As (Imma) (at 2 GPa) was studied in PBE+rVV10L (remark: doubtful: it includes the strain energy of another functional's geometry), where its enthalpy relative to the Cmce phase equals -35.06 meV/atom.